First-principles data

Q: What does RPBE//r2SCAN+rVV10 give for the etch step (*O)3SiF + H2O(g) → (*O)2SiF(OH) + *OH (H2O breaking the Si-O back bond; biaxially strained by -2%) on α-cristobalite SiO2(101) with 4.9 single silanols per nm² (1.57 nm² cell) (remark: not checked against measurements)?
A: The reactant adsorption energy (negative if bound) is -0.35 eV, the energy change on forming the product from the separated reactants is 0.39 eV and the E(product) − E(separated reactants) at the best site found is 0.25 eV.

Q: What does r2SCAN+rVV10 give for the reaction O-H* + WF6 → O-WF5* + HF (first ligand exchange) on Si0.5Ge0.5(100), with OH on each dimer's Si and H on its Ge, on alternate sides of the row (1.22 nm² cell) (remark: not checked against measurements; one random arrangement of the alloy)?
A: The adsorption energy before reaction (negative if bound) is -0.62 eV, the E(separated products) − E(separated reactants) is -0.60 eV, the reaction energy from separated reactants to adsorbed products, before desorption is -1.09 eV and the energy of desorption of the gaseous product is 0.49 eV.

Task: estimate the ωB97M-V//r2SCAN+rVV10 with a CCSD(T) cluster correction result for the reaction H(g) + NH2* → NH* + H2(g) (abstraction by a radical) at a surface C atom at a step's edge on H-precovered 4H-SiC(0001) surface with bilayer steps, bare only where the reaction needs open sites (neighbouring C capped by H, 2.62 nm² simulation cell) (remark: not checked against measurements).
Answer: adsorption energy before reaction (negative if bound) -0.02 eV, E(separated products) − E(separated reactants) -0.52 eV, reaction energy from separated reactants to adsorbed products, before desorption -0.60 eV and energy of desorption of the gaseous product 0.08 eV

Task: estimate the HSE06-D3(BJ)//r2SCAN+rVV10 result for the etch step (*Ge)GeF3 + H2O(g) → *GeH + GeF3(OH)(g) (H2O breaking the last Ge-Ge back bond; once the site has reacted with 2 F2) on F-Ge(110) surface with each top Ge atom singly terminated (A$_{cell}$ = 1.36 nm²) (remark: not checked against measurements).
Answer: reactant adsorption energy (negative if bound) -0.61 eV

Q: What does rev-vdW-DF2//r2SCAN+rVV10 give for the reaction H2(g) + CH3* → H* + CH4(g) (exchange with a surface group; the molecule's H atom bonds to the surface group's C atom, and the rest of the molecule stays on the surface) at a surface Al atom on AlAs (110) surface, otherwise clean (neighbouring As capped by H, 1.36 nm² simulation cell) (remark: not checked against measurements)?
A: The adsorption energy before reaction (negative if bound) is -0.08 eV, the E(separated products) − E(separated reactants) is 0.13 eV, the reaction energy from separated reactants to adsorbed products, before desorption is -0.06 eV and the energy of desorption of the gaseous product is 0.19 eV.

Q: What does RPBE//r2SCAN+rVV10 give for the ligand transfer F* + AlCl2(CH3) → Cl* + AlFCl(CH3), which hands Cl to a top Zr atom (originally bonded to 6 F) on β-ZrF$_{4}$ ($\bar{1}$11) surface (1.80 nm² slab cell) (remark: not checked against measurements)?
A: The adsorption energy before reaction (negative if bound) is -0.09 eV, the energy of reaction between the separated reactants and the separated products is 0.12 eV, the reaction energy from the separated reactants to the adsorbed products, before desorption is -0.23 eV and the ΔE$_{des}$ of the gaseous product is 0.35 eV.

Q: What does RPBE//r2SCAN+rVV10 give for the etch step F2(g) → F (on a further Br) + F (on the site's neighbour Br), with the surface's Si-Br parted (the first reaction of F2 near the Si-Si back bond of (*Si)2SiBr2; once the site has reacted with 1 Br2) on Si(100)-(2×1), with one Br on each dimer atom (1.18 nm² cell) (remark: not checked against measurements; includes the strain of a crowded layer; one ligand starts as a bridge to another atom)?
A: The reactant adsorption energy (negative if bound) is -0.07 eV and the energy change on forming the product from the separated reactants is -2.11 eV.

Task: estimate the RPBE//r2SCAN+rVV10 result for the reaction O-Zr(NMe2)3* + H2O → O-Zr(NMe2)2(OH)* + HNMe2 (co-reactant's ligand exchange; following O-H* + Zr(NMe2)4 → O-Zr(NMe2)3* + HNMe2; the grafted Zr is bonded to one O and two OH of the surface) on hydroxylated α-Al$_{2}$O$_{3}$(0001) with 15.3 bridging OH per nm² (A$_{cell}$ = 1.37 nm²) (remark: not checked against measurements).
Answer: reactant adsorption energy (negative if bound) -0.15 eV, net energy change from isolated reactants to isolated products -0.93 eV, overall reaction energy at the most favourable site found (isolated reactants → isolated products) -1.23 eV, reaction energy from isolated reactants to adsorbed products (before desorption) -0.28 eV and volatile by-product desorption energy -0.66 eV

Task: estimate the r2SCAN+rVV10 result for the reaction O-AlMe2* + H2O → O-AlMe(OH)* + CH4 (co-reactant's ligand exchange; following O-H* + AlMe3 → O-AlMe2* + CH4; the grafted Al is bonded to one O and one OH of the surface) on hydroxylated (0001) slab of hexagonal La$_{2}$O$_{3}$ bearing 10.0 OH per square nanometer of surface (in-plane supercell area 1.20 nm²) (remark: not checked against measurements).
Answer: adsorption energy before reaction (negative if bound) -1.06 eV, E(separated products) − E(separated reactants) -1.73 eV, reaction energy from separated reactants to separated products, best site found -1.98 eV, reaction energy from separated reactants to adsorbed products, before desorption -1.90 eV and energy of desorption of the gaseous product 0.17 eV

Task: estimate the ωB97M-V//r2SCAN+rVV10 result for the ligand transfer F* + Si(CH3)4 → CH3* + SiF(CH3)3, which hands CH3 to a top Sc atom (originally bonded to 6 F) on sixfold-coordinated site on ScF$_{3}$(100) (1.62 nm² slab cell) (remark: not checked against measurements).
Answer: adsorption energy before reaction (negative if bound) -0.86 eV, energy of reaction between the separated reactants and the separated products 1.15 eV, reaction energy from the separated reactants to the adsorbed products, before desorption 0.28 eV, ΔE$_{des}$ of the gaseous product 0.88 eV and overall reaction energy for the lowest-energy surface structure found, separated reactants to separated products 0.97 eV

Q: What does ωB97M-V//r2SCAN+rVV10 give for the ligand transfer Cl* + Zn(C2H5)2 → C2H5* + ZnCl(C2H5), which hands C2H5 to a top Mg atom (originally bonded to 5 Cl) on MgCl$_{2}$(10$\bar{1}$4) slab (1.56 nm² slab cell) (remark: not checked against measurements)?
A: The adsorption energy before reaction (negative if bound) is -0.74 eV, the reaction energy from the separated reactants to the adsorbed products, before desorption is 0.48 eV and the overall reaction energy for the lowest-energy surface structure found, separated reactants to separated products is 1.01 eV.

Q: What does rev-vdW-DF2//r2SCAN+rVV10 give for the etch step (*N)2(*NH)Si(OH) + HF(g) → (*N)2(*NH)SiF + H2O(g) (HF replacing OH) on β-Si$_{3}$N$_{4}$(0001) (OH: 6.0 nm⁻², NH: 6.0 nm⁻²) (A$_{cell}$ = 1.50 nm²) (remark: not checked against measurements; the surface is metastable, as it has a lower form)?
A: The reactant adsorption energy (negative if bound) is -0.54 eV and the net energy change from isolated reactants to isolated products is -0.28 eV.

Q: What does r2SCAN+rVV10 give for the ligand transfer F* + SiCl4 → Cl* + SiFCl3, which hands Cl to a top Ga atom (originally bonded to 5 F; already with 2 Cl in place of as many F) on GaF$_{3}$(01$\bar{1}$2) surface at its five-coordinated site (2.01 nm² slab cell) (remark: not checked against measurements)?
A: The adsorption energy before reaction (negative if bound) is -0.75 eV.

Task: estimate the r2SCAN+rVV10 result for the ligand transfer F* + AlCl2(CH3) → Cl* + AlFCl(CH3), which hands Cl to a top Zn atom (originally bonded to 5 F) on ZnF$_{2}$(110) slab (1.65 nm² slab cell) (remark: not checked against measurements).
Answer: adsorption energy before reaction (negative if bound) -2.77 eV and energy of reaction between the separated reactants and the separated products -0.49 eV

Task: estimate the RPBE//r2SCAN+rVV10 result for the ligand transfer F* + In(CH3)3 → CH3* + InF(CH3)2, which hands CH3 to a top Zr atom (originally bonded to 5 F and 3 O) on fluorinated ($\bar{1}$11)-oriented slab of monoclinic ZrO$_{2}$ with 18.0 × 10¹⁴ fluorine atoms per cm² (1.33 nm² slab cell) (remark: not checked against measurements; the starting site has a lower form; the surface is metastable, as it has a lower form).
Answer: adsorption energy before reaction (negative if bound) 0.31 eV, energy of reaction between the separated reactants and the separated products 1.09 eV, reaction energy from the separated reactants to the adsorbed products, before desorption 0.72 eV and ΔE$_{des}$ of the gaseous product 0.37 eV

Task: estimate the ωB97M-V//r2SCAN+rVV10 result for the etch step HF(g) → F (on 1 Zn) + H (on 1 S), with the surface's Zn-S parted (HF splitting its H-F bond, starting over Zn and S) on clean zb ZnS(110) slab (1.22 nm² slab cell) (remark: not checked against measurements).
Answer: adsorption energy before reaction (negative if bound) -0.58 eV and relative energy of the most energetically favourable product found for the same dissociation (separated reactants taken as zero, bonding possibly unlike that in the equation) 0.19 eV